Ca1 O6 Pt1 Sr2 (P21/c) by r²SCAN => elastic modulus c44 54.7 GPa, elastic modulus c55 45.8 GPa, elastic modulus c66 66.8 GPa, elastic modulus c15 -4.7 GPa, elastic modulus c25 3.3 GPa, elastic modulus c35 -3.5 GPa
Ge1 La1 Mn2 Si1 (I4mm) by r²SCAN (remark: metallic, and in good metals electrons carry most of the heat) => bulk/shear modulus ratio 1.32, vl 5.23 km/s, transverse wave speed cT 3.21 km/s, Debye-averaged speed of sound 3.54 km/s, Debye characteristic temperature 394 K, κph,min 0.91 W m⁻¹ K⁻¹
C5H4AgF3N2O3S (C2/c) by r²SCAN+rVV10 shifted to the HSE06 gap => RI at 589 nm (vibration direction 16° from a) 1.60, refractive index along the b axis at 589 nm 1.71, refractive index (589 nm, 14° from c) 1.79
Zn3MnS4 (Pmn21) by r²SCAN => energy above the convex hull 78 meV/atom, cohesive energy (E_coh) 3.37 eV per atom, mass per unit volume 3.77 g cm⁻³
Ni7 Pd1 Pt4 (P-1) by HSE06 => computed energy gap 0.00 eV
C13H17NO3 (Cc) by r²SCAN+rVV10 shifted to the HSE06 gap => refractive index in the long-wavelength limit 1.65, ε∞ 2.72, optical constant n at 589 nm 1.68, birefringence in the long-wavelength limit 0.178, birefringence (λ = 589 nm) 0.195, Vd 37
Ca3 La1 Pd8 (R3m) by r²SCAN => CIE 1976 lightness 78, CIE 1976 a* coordinate 4, yellowness (b*) 7, chroma (C*ab) 8
Ba1 Ni2 Sn2 (C2/m) by r²SCAN => average atomic basin volume of barium from Bader analysis 27.3 Å^3, average atomic basin volume of nickel from Bader analysis 16.9 Å^3, average atomic basin volume of tin from Bader analysis 27.7 Å^3
Mn1 Rh3 S4 (P-43m) by r²SCAN => per-atom electron population of the occupied Mn(3d) states 5.9, centroid of the occupied Mn 3d PDOS (EF = 0) -2.69 eV, per-atom electron population of the occupied Rh(4d) states 8.1, centroid of the occupied Rh 4d PDOS (EF = 0) -3.15 eV, per-atom electron population of the occupied S(3p) states 4.3, centroid of the occupied S 3p PDOS (EF = 0) -5.35 eV
Ir1 O3 Sr1 (Cmcm) by r²SCAN => V/N 12.3 Å³/atom
CuCo2(PO4)2 (P-1) by r²SCAN+U => elastic modulus c45 -7.1 GPa, elastic modulus c46 5.4 GPa, elastic modulus c56 -7.0 GPa
Nb2 Te6 Zr1 (C2/m) by r²SCAN+rVV10 => closest Nb–Te contact distance 2.72 angstrom, closest Zr–Te contact distance 2.89 angstrom
C8H15Cl3HgN2 (Cc) by r²SCAN+rVV10 => computed smallest valence-to-conduction band separation at the same k-point 3.60 eV, computed fundamental gap including spin–orbit effects 3.60 eV
Fe1 Ga2 S3 Se1 (P1) by r²SCAN => electron effective mass along a direction 20° from [001] 1.6 m_e, electron effective mass at 5° from the a axis 3.1 m_e, effective mass of electrons (2° from the normal to the a–c plane) 26 m_e
Cl8 Na1 Nb3 (R-3m) by HSE06 => computed energy gap 1.75 eV
Sr2GdMoO6 (P21/c) by r²SCAN+U => site-averaged Gd spin moment (incl. induced contributions) 7 μB, site-averaged Mo spin moment (incl. induced contributions) 1 μB